DFT results

With DFT-PBEsol, we obtain for trigonal YScIn2Al2N6 [P3m1] (under uniaxial strain of +0.5% in the [0001] direction) a V/N of 11 A^3/atom.